atomic F adsorbed on Ru/Si-terminated CsCl-type RuSi(110) precovered with 14.4 Ru per nm², 0.97 nm² surface supercell by RPBE//rev-vdW-DF2 (remark: the same calculation in rev-vdW-DF2 missed its lab check on clean surfaces; the surface itself rearranges; the program warned about an electronic state) -> adsorption energy (negative values indicate binding) -4.35 eV, shift in adsorption energy vs. the clean surface (positive if weaker) -0.04 eV
Ni(iPr-dad)2 adsorbed on Ni/Si-terminated NiSi(111) precovered with 3.9 CH3 per nm², 1.54 nm² cell, iPr-dad: 1,4-diisopropyl-1,4-diazabutadiene by RPBE//rev-vdW-DF2 (remark: the same calculation in rev-vdW-DF2 missed its lab check on clean surfaces) -> adsorption energy (negative values indicate binding) 0.54 eV
H2O adsorbate on the Al/Ru-terminated RuAl(110) facet by r²SCAN+rVV10//rev-vdW-DF2 (remark: the same calculation in rev-vdW-DF2 missed its lab check; the slab's lower magnetic state isn't used) -> adsorption energy (negative values indicate binding) -0.66 eV
MgCp2 adsorbed on Si(100)-(2×1), with one F on each dimer atom, non-dissociative adsorption, θ = 0.85 nm⁻² by HSE06-D3//r²SCAN+rVV10 (remark: not checked against measurements) -> E_ads (negative for stable adsorption) -0.39 eV
acetone adsorbed on bare monoclinic ZrO2(-111), non-dissociative adsorption, θ = 0.75 nm⁻² by r²SCAN+rVV10 (remark: a bond of the surface opens) -> E_ads (negative for stable adsorption) -1.64 eV
BH3 adsorbed on Ir(111) precovered with 1.9 hfac per nm², 1.61 nm² cell, hfac: hexafluoroacetylacetonate by RPBE//rev-vdW-DF2 (remark: the same calculation in rev-vdW-DF2 missed its lab check on clean surfaces) -> adsorption energy (negative values indicate binding) -1.91 eV
SiH3F adsorbed on a Si-terminated ZrSi2(021) slab (axes c < a < b) by RPBE//rev-vdW-DF2 (remark: the same calculation in rev-vdW-DF2 missed its lab check) -> adsorption energy (negative values indicate binding) 0.00 eV, ΔEf (vs. HF(g), SiH4(g), H2(g)) -0.98 eV
CH3NHCH2CH2N(CH3)CH3 on Al-terminated NiAl(100) by r²SCAN+rVV10//rev-vdW-DF2 (remark: the same calculation in rev-vdW-DF2 missed its lab check) -> adsorption energy (negative values indicate binding) -2.22 eV, ΔEf (vs. CH4(g), NH3(g), H2(g)) 3.39 eV